First-principles data

Q: What does GLLB-SC give for CsRb2CdF5 (Immm, no. 71)?
A: The conduction-band effective mass is 0.68 m₀.